r2SCAN+rVV10 run on tetragonal (P42/nmc) phase of HfO₂ doped with Tm on 6.25% of cation sites, with 1.56% of the O sites vacant for charge compensation, zero pressure, one Hf₃₀Tm₂O₆₃ SQS finished: effective coordination number of Tm = 7.7, mean bond length of Tm = 2.298 Å, effective coordination number of Hf = 6.7, mean bond length of Hf = 2.142 Å, effective coordination number of O = 3.4, mean bond length of O = 2.150 Å